Computed values

r2SCAN molecular dynamics gives one impact of a neutral 25 eV F atom on bare (111) face of Cu (incidence along the surface normal, impact parameters of 0.71 Å and 1.90 Å with respect to two first-layer Cu atoms, surface temperature 0 K, depth counted downward from the top host atom) (remark: one trajectory, not a mean) a depth of the projectile (at 0.5 fs) of -2.76 Å, a depth of the projectile (at 4.3 fs) of -2.13 Å, a depth of the projectile (at 8 fs) of -1.50 Å, a depth of the projectile (at 12.1 fs) of -0.89 Å, a depth of the projectile (at 12.8 fs) of -0.81 Å and a depth of the projectile (at 17.7 fs) of -0.57 Å.
r2SCAN molecular dynamics predicts that one impact of a neutral 50 eV Ar atom on CH3-passivated Si(111) surface with every top Si atom bonded to one CH3 (normal incidence, aimed 0.1 Å from the highest Si atom, on a line passing 0.96 Å from H 2.3 Å above the top and 0.99 Å from H 2.3 Å above the top, slab at 0 K, depth measured below the host's highest atom, negative above it) (remark: one trajectory, not a mean) has a depth of the projectile (at 0.8 fs) of -5.32 Å, a depth of the projectile (at 5 fs) of -4.67 Å, a depth of the projectile (at 9.2 fs) of -4.02 Å, a depth of the projectile (at 13.7 fs) of -3.38 Å, a depth of the projectile (at 14.7 fs) of -3.26 Å and a depth of the projectile (at 19.7 fs) of -2.71 Å.
r2SCAN molecular dynamics predicts that one impact of a neutral 35 eV Ar atom on bare (110) face of Mo (normal incidence, aimed 0.1 Å from the center of the widest gap in the top layer, impact parameters 1.56 and 1.72 Å to two top-layer Mo atoms, slab temperature 0 K, depth measured from the topmost host atom (negative above it)) (remark: one trajectory, not a mean) has a depth of the projectile (at 1 fs) of -3.92 Å, a depth of the projectile (at 6 fs) of -3.27 Å, a depth of the projectile (at 11 fs) of -2.62 Å, a depth of the projectile (at 16.1 fs) of -1.97 Å, a depth of the projectile (at 21.3 fs) of -1.32 Å and a depth of the projectile (at 27.1 fs) of -0.69 Å.